Calculated properties

- clean iridium (111) surface, ordered monolayer of the thiol C6H6S (R-SH → RS* + ½ H2, R = phenyl), surface density 3.93 molecules per nm², 2 in each cell: r²SCAN+rVV10 on rev-vdW-DF2 geometries (remark: this kind of calculation missed its lab check; such changes were mostly too negative) Φ_coated − Φ_uncoated -1.87 eV
- (110)-oriented molybdenum with 1.2 × 10¹⁴ bromine atoms/cm² added to its bare surface, recoil ejection of MoBr from the surface, MoBr incl. shared ligands, outward surface-normal recoil of 9.467 eV (one trajectory), 10 Mo-Mo and 2 Br-Mo surface bonds, Mo 2.09 Å below the top atom, 0.84 nm² cell, 0 K: r²SCAN molecular dynamics spin magnetic moment within the atom-centered spheres of the MoBr at 172.03 fs into the trajectory 3.91 μB, spin magnetic moment within the atom-centered spheres of the MoBr at 232.03 fs into the trajectory 4.03 μB, spin magnetic moment within the atom-centered spheres of the MoBr at 316.03 fs into the trajectory 4.06 μB
- fully strained Al0.25Ga0.75N on (0001) GaN, Ga atom (bonded to 3 N at 1.88 Å; 2.0 Å from the defect's centre; 6.0 Å into the GaN from the interface at the N face (000-1) of GaN) at interstitial H (charge +1; 5.0 Å into the GaN from the interface at the Ga face (0001) of GaN) in a stack: r²SCAN ΔSCF on HSE06 geometries (remark: atoms' shifts narrowly missed their lab check; one small model of the interface; the alloy is an ordered stand-in) Ga 2p core-level shift relative to the same atom in the defect-free structure 1.09 eV
- cubic Al3Sc (space group Pm-3m, No. 221), calcium on the aluminum site (Ca_Al), chemical-potential range limited by precipitation of the pure elements or by vacancies forming spontaneously, without other compounds as competing phases: r2SCAN (remark: not checked against measurements) solution energy of Ca under Al-rich conditions, relative to bulk Ca 2.10 eV, solution energy of Ca under Sc-rich conditions, relative to bulk Ca 1.45 eV
- Ru (space group P63/mmc), C-F pair (interstitial C and F off-centre on a vacant Ru site), 96-site supercell: r2SCAN (remark: not checked against measurements; may include binding to the vacancy beside F; the interaction reaches far, so further shells and periodic images may matter) E_bind for the most energetically favourable geometry found (positive if bound) 0.877 eV
- pristine monoclinic HfO2(001), surface Hf atom (bonded to 4 O, and to N of the adsorbate; 0.8 Å below the adsorbate-free surface's top heavy atom) beside intact adsorbed HfCp(NMe2)3, surface concentration Γ = 0.95 nm⁻²: r²SCAN on r²SCAN+rVV10 geometries (remark: the surface is metastable, as it has a lower form; partly dissociated, with a bond stretched by over 18%; a bond of the surface opens) Hf Bader charge (ground state) 2.54 e
- a-InGaO (In:Ga = 3:1), O atom (bonded to 3 In at 2.10 to 2.17 Å), no defects, quench #7: HSE06 on r²SCAN geometries (remark: such values missed their lab check; a learned potential made the glass) ¹⁷O quadrupole coupling constant (C_Q) 5.18 MHz
- isolated Ag adatom on 2 ML of pseudomorphic Ag on Pt(111): transition-state theory on r²SCAN+rVV10 with PBEsol's prefactor (remark: not checked against measurements; the slab's magnetism may be an artefact; the added element's arrangement is assumed; only a scale, as the barrier is under 3 kT) Γ_hop per path in the easiest direction at 25 °C 2.9e+11 s⁻¹, Γ_hop per path in the easiest direction at 100 °C 3.9e+11 s⁻¹, Γ_hop per path in the easiest direction at 250 °C 5.5e+11 s⁻¹, Γ_hop per path in the easiest direction at 400 °C 6.6e+11 s⁻¹